DFT results

Q: What does RPBE ΔSCF on r2SCAN+rVV10 geometries give for an N atom (in C6H18N3Ti; bonded to 2 C and Ti, and to Pt of the surface; one of 2 alike) of the adsorbed product of the step Ti(NMe2)4 → Ti(NMe2)3* + NMe2* on pristine Pt(111) (adsorption density 0.94 nm⁻²) (remark: its lab check passed, but had no case like this; the program warned about the relaxation's electronic state; the product may have lower forms)?
A: The N 1s core-level binding energy (CLBE, Fermi-level reference, aligned to one measured peak) is 398.46 eV.

Q: What does r2SCAN ΔSCF on r2SCAN+rVV10 geometries give for an N atom (bonded to 2 C and Si, and to In of the surface) of intact adsorbed SiMe3(NMe2) on clean In$_{0.5}$Ga$_{0.5}$As(110) (adsorption density 0.69 nm⁻²) (remark: its lab check passed, but had no case like this; the alloy is an ordered stand-in)?
A: The N 1s core ionization energy (relative to the vacuum level of the surface with no adsorbate, calibrated using one experimental peak) is 404.11 eV.

Task: estimate the r2SCAN ΔSCF on r2SCAN+rVV10 geometries result for an N atom (in a molecule with no bond to the surface; bonded to 3 C; one of 2 alike) of intact adsorbed 1,3-dimethylimidazol-2-ylidene on hydroxylated α-Al$_2$O$_3$(0001) (15.3 bridging OH/nm²) (adsorption density 0.73 nm⁻²).
Answer: N 1s core ionization energy (relative to the vacuum level of the surface with no adsorbate, calibrated using one experimental peak) 405.55 eV

Task: estimate the LAK ΔSCF on r2SCAN geometries result for an N atom (bonded to 5 Ta at 2.10 to 2.20 Å; 3.0 Å from the defect's centre; in the electrode's outer plane) at C on O's site (2.1 Å into the amorphous Al2O3 from the electrode's outer plane) in a stack of TaN(001)/a-Al$_2$O$_3$/TaN(001) stack with 4.8 extra O atoms per nm² (remark: atoms' shifts narrowly missed their lab check; one small model of the interface; the stack has a lower, rebuilt form).
Answer: N 1s XPS peak position in binding energy (E$_F$ = 0, calibrated to one measured peak) 397.56 eV and N 1s core-level shift relative to the mean binding energy inside the defect-free electrode -0.54 eV

Task: estimate the PBEsol ΔSCF on HSE06 geometries result for an added N atom (bonded to 1 Si at 1.63 Å, 1 Hf at 2.05 Å and 1 Zr at 2.06 Å; 0.3 Å into the orthorhombic Hf0.5Zr0.5O2 from the interface) at an O vacancy with added N (charge -1; 0.3 Å into the orthorhombic Hf0.5Zr0.5O2 from the interface) in a stack of orthorhombic Hf$_{0.5}$Zr$_{0.5}$O$_2$(100)/amorphous SiO$_2$ stack (remark: atoms' shifts narrowly missed their lab check; one small model of the interface; the alloy is an ordered stand-in).
Answer: core-level N 1s binding energy (from the valence band maximum of orthorhombic Hf0.5Zr0.5O2, calibrated to one measured line) 393.68 eV

Q: What does HSE06 ΔSCF give for an added N atom (bonded to 2 In at 2.05 to 2.08 Å and 2 Hf at 2.08 to 2.16 Å; 0.2 Å into the amorphous In2O3 from the interface) at an O vacancy with 2 N in place of 2 O beside it (charge +5; spin moment 1 μB; 0.7 Å into the amorphous In2O3 from the interface) in a stack of amorphous HfO2 on amorphous In2O3 (remark: atoms' shifts narrowly missed their lab check; one small model of the interface; the mean of any spin-split line; includes a wider rearrangement of the stack; an unsure alignment; atoms move off their sites; the defect has rebonded away from its first site)?
A: The XPS binding energy of N 1s from the valence-band edge of amorphous In$_2$O$_3$, with single-line calibration to experiment is 393.60 eV.

Task: estimate the RPBE ΔSCF on r2SCAN+rVV10 geometries result for a surface N atom (bonded to 5 Ti, and to C of the adsorbate; level with the adsorbate-free surface's top heavy atom) beside intact adsorbed COS on clean TiN(100) (adsorption density 0.86 nm⁻²) (remark: its lab check passed, but had no case like this).
Answer: N 1s core-level binding energy (CLBE, Fermi-level reference, aligned to one measured peak) 397.89 eV and ΔBE(N 1s) vs. the substrate peak 0.67 eV

Task: estimate the r2SCAN ΔSCF on r2SCAN+rVV10 geometries result for an N atom (in C6H14N; bonded to 2 C, and to 2 W of the surface) of the adsorbed product of the step SiH3(NiPr2) → SiH3* + NiPr2* on W(110), with half a layer of O in threefold hollows (2×1) (coverage 0.88 per nm²) (remark: its lab check passed, but had no case like this; the product may have lower forms).
Answer: N 1s core-level binding energy (CLBE, Fermi-level reference, aligned to one measured peak) 397.90 eV

Q: What does PBEsol ΔSCF on r2SCAN+rVV10 geometries give for an N atom (in C2H6N; bonded to 2 C, and to Zr of the surface; N-C 1.43 to 1.45 Å, N-surface Zr 2.13 Å) of the adsorbed product of the step Hf(NMe2)3* → Hf(NMe2)2* + NMe2* (earlier: Hf(NMe2)4 dissociates at its bond to NMe2) on clean m-ZrO$_2$($\bar{1}$11) (adsorption density 0.75 nm⁻²) (remark: its lab check passed, but had no case like this; the product may have lower forms)?
A: The N 1s core ionization energy (relative to the vacuum level of the surface with no adsorbate, calibrated using one experimental peak) is 402.83 eV.

Task: estimate the r2SCAN ΔSCF result for an N atom (bonded to 1 Si at 1.86 Å and 5 Ti at 2.10 to 2.45 Å; bonded to the added Si; 0.9 Å into the electrode from the electrode's outer plane that the polarization points towards) at Si on Ti's site (in the electrode's outer plane that the polarization points towards) in a stack of TiN(111)/o-Hf$_{0.5}$Zr$_{0.5}$O$_2$/TiN(111) capacitor with 5.6 excess O atoms/nm² (remark: atoms' shifts narrowly missed their lab check; one small model of the interface; the oxide has a head-to-head domain wall).
Answer: N 1s XPS peak position in binding energy (E$_F$ = 0, calibrated to one measured peak) 397.54 eV and N 1s core-level shift relative to the mean binding energy inside the defect-free electrode 0.56 eV

Task: estimate the PBEsol ΔSCF on r2SCAN+rVV10 geometries result for a surface N atom (bonded to 2 H and 2 Si; donating 2 H bonds to O; 1.3 Å below the adsorbate-free surface's top heavy atom) beside intact adsorbed ZrCl4 on β-Si$_3$N$_4$ (0001) with surface densities of 6.0 nm⁻² for OH and 6.0 nm⁻² for NH (adsorption density 0.67 nm⁻²) (remark: its lab check passed, but had no case like this; the surface is metastable, as it has a lower form; a bond of the surface opens).
Answer: N 1s core ionization energy (relative to the vacuum level of the surface with no adsorbate, calibrated using one experimental peak) 405.72 eV and ΔBE(N 1s) vs. the substrate peak 2.80 eV

Q: What does HSE06 ΔSCF on r2SCAN+rVV10 geometries give for an N atom (in C6H16HfN2; bonded to 2 C and Hf; one of 2 alike) of the adsorbed product of the step O-H* + O-Hf(NEtMe)3* → (O)2Hf(NEtMe)2* + HNEtMe (earlier: Hf(NEtMe)4 binds at O-H and loses NEtMe as HNEtMe) on amorphous HfO$_2$ surface at a coverage of 6.7 OH per nm² (adsorption density 0.84 nm⁻²) (remark: its lab check passed, but had no case like this; one small patch, and a learned potential made the glass; the product may have lower forms)?
A: The N 1s core ionization energy (relative to the vacuum level of the surface with no adsorbate, calibrated using one experimental peak) is 401.85 eV.

Q: What does HSE06 ΔSCF on r2SCAN+rVV10 geometries give for an N atom (in C12H33HfN4; bonded to 2 C and Hf; N-C 1.45 to 1.46 Å, N-Hf 2.07 Å; one of 2 alike) of reacted Hf(NEtMe)4 (turned into C12H33HfN4 (with H from the slab, on O)) on In$_2$O$_3$(111) (bixbyite, hydroxylated, bridging OH: 3.4 nm⁻²) (adsorption density 0.56 nm⁻²) (remark: its lab check passed, but had no case like this; other products may be lower)?
A: The N 1s core ionization energy (relative to the vacuum level of the surface with no adsorbate, calibrated using one experimental peak) is 402.28 eV.

Q: What does PBEsol ΔSCF on r2SCAN+rVV10 geometries give for an N atom (in C8H20N2Si; bonded to 2 C and Si) of reacted SiH2(NEt2)2 (split into C8H21N2Si (on Mo) and H (on Mo)) on pristine Mo(110) (adsorption density 0.65 nm⁻²) (remark: its lab check passed, but had no case like this; other products may be lower)?
A: The N 1s core-level binding energy (CLBE, Fermi-level reference, aligned to one measured peak) is 398.30 eV.

Task: estimate the HSE06 ΔSCF on r2SCAN+rVV10 geometries result for an N atom (bonded to 2 C and Hf, and to Ga of the surface; N-C 1.47 to 1.48 Å, N-Hf 2.51 Å, N-surface Ga 1.94 Å; one of 2 alike) of intact adsorbed HfCp(NMe2)3 on bare (010)-oriented β-Ga$_2$O$_3$ surface (adsorption density 0.73 nm⁻²) (remark: its lab check passed, but had no case like this; the surface is metastable, as it has a lower form; partly dissociated, with a bond stretched by over 18%; a bond of the surface opens).
Answer: N 1s core ionization energy (relative to the vacuum level of the surface with no adsorbate, calibrated using one experimental peak) 404.47 eV

Task: estimate the PBEsol ΔSCF on r2SCAN+rVV10 geometries result for an N atom (in C12H31MoN4; bonded to C and Mo; one of 2 alike) of reacted Mo(NtBu)2(NMe2)2 (turned into C12H31MoN4 (with H from the slab, on O)) on (2×1)-reconstructed Si(100) surface with one Si–OH and one Si–H per dimer, all Si–OH on the same side of the row (adsorption density 0.42 nm⁻²) (remark: its lab check passed, but had no case like this; the surface is metastable, as it has a lower form; other products may be lower; less sure, as electrons probably drifted into a level that the hole pulls down).
Answer: N 1s core ionization energy (relative to the vacuum level of the surface with no adsorbate, calibrated using one experimental peak) 401.81 eV

Task: estimate the r2SCAN ΔSCF on r2SCAN+rVV10 geometries result for a surface N atom (bonded to 3 Al, and to Si of the adsorbate; 0.2 Å above the adsorbate-free surface's top heavy atom; one of 2 alike) beside reacted Si2Cl6 (split into Cl4Si2 (on Al and N) and 2 × Cl (on Al)) on clean AlN(10$\bar{1}$0) (adsorption density 1.08 nm⁻²) (remark: its lab check passed, but had no case like this; other products may be lower).
Answer: N 1s core ionization energy (relative to the vacuum level of the surface with no adsorbate, calibrated using one experimental peak) 402.71 eV, ΔBE(N 1s) vs. the substrate peak 1.61 eV, initial-state term of ΔE$_B$(N 1s) relative to the substrate line 1.55 eV and final-state contribution to the N 1s core-level shift relative to the substrate peak 0.06 eV

Task: estimate the HSE06 ΔSCF on r2SCAN+rVV10 geometries result for an N atom (bonded to 2 H and N, and to Zn of the surface; donating an H bond to O; one of 2 alike) of intact adsorbed N2H4 on (0001) face of wurtzite-structure ZnO after hydroxylation, carrying 5.6 OH bridges per nm² (adsorption density 0.92 nm⁻²) (remark: the slab has an unscreened polarization field; the slab's own field lowers the top's lines by roughly 0.2 eV against the substrate's; a bond of the surface opens).
Answer: N 1s core ionization energy (relative to the vacuum level of the surface with no adsorbate, calibrated using one experimental peak) 404.27 eV

Task: estimate the r2SCAN ΔSCF on r2SCAN+rVV10 geometries result for an N atom (in NH; bonded to H, and to 3 Rh of the surface) of the adsorbed product of the step NH2* → NH* + H* (earlier: NH2 is adsorbed alone) on pristine Rh(111) (adsorption density 1.01 nm⁻²) (remark: the product may have lower forms).
Answer: N 1s core-level binding energy (CLBE, Fermi-level reference, aligned to one measured peak) 397.58 eV

Task: estimate the r2SCAN ΔSCF on r2SCAN+rVV10 geometries result for an N atom (in a molecule with no bond to the surface; bonded to 3 C; one of 2 alike) of intact adsorbed 1,3-dimethylimidazol-2-ylidene on α-cristobalite SiO$_2$(101) surface with 2.4 OSi(CH3)3 and 2.4 OH groups per nm² (adsorption density 0.61 nm⁻²) (remark: its lab check passed, but had no case like this; one of several forms of this termination).
Answer: N 1s core ionization energy (relative to the vacuum level of the surface with no adsorbate, calibrated using one experimental peak) 405.91 eV

Task: estimate the RPBE ΔSCF on r2SCAN+rVV10 geometries result for an N atom (bonded to H and 2 C, and to Ir of the surface) of intact adsorbed HNEtMe on pristine Ir(111) (adsorption density 0.98 nm⁻²) (remark: its lab check passed, but had no case like this).
Answer: N 1s core-level binding energy (CLBE, Fermi-level reference, aligned to one measured peak) 399.78 eV

Q: What does RPBE ΔSCF on r2SCAN+rVV10 geometries give for an N atom (in C6H18N3Si; bonded to 2 C and Si, and to Pd of the surface; one of 2 alike) of reacted SiH(NMe2)3 (split into C6H18N3Si (on Pd) and H (on Pd)) on pristine Pd(111) (adsorption density 0.95 nm⁻²) (remark: its lab check passed, but had no case like this; other products may be lower)?
A: The N 1s core-level binding energy (CLBE, Fermi-level reference, aligned to one measured peak) is 398.64 eV.

Task: estimate the PBEsol ΔSCF on r2SCAN+rVV10 geometries result for an N atom (bonded to 2 C and Ta; N-C 1.43 to 1.45 Å, N-Ta 2.04 Å; one of 4 alike) of intact adsorbed Ta(NMe2)5 on bare (001) surface of C54-TiSi$_2$ (adsorption density 0.64 nm⁻²) (remark: its lab check passed, but had no case like this; the thin slab distorts; the surface is metastable, as it has a lower form; at best metastable, as a reacted form is lower; the hole is probably overscreened in this small cell).
Answer: N 1s core-level binding energy (CLBE, Fermi-level reference, aligned to one measured peak) 398.62 eV

Task: estimate the r2SCAN ΔSCF on r2SCAN+rVV10 geometries result for an N atom (in C2H8N, which has no bond to the surface; bonded to 2 H and 2 C; donating 2 H bonds to O) of reacted HNMe2 (turned into C2H8N (with H from the slab, with no bond to the surface)) on hydroxylated anatase TiO2(001), with 4.7 terminal OH per nm² (coverage 0.78 per nm²) (remark: the real surface's full reconstruction is left out; other products may be lower).
Answer: N 1s core ionization energy (relative to the vacuum level of the surface with no adsorbate, calibrated using one experimental peak) 407.10 eV